monoclinic ZrTiCo2Ge2 (Cm) | r2SCAN | DOS within ~0.4 eV of EF 0.721 states/eV per atom | energy of mixing ΔE_mix (reference states: TiCoGe and ZrCoGe, both in space group P63mc) -4.115 meV atom⁻¹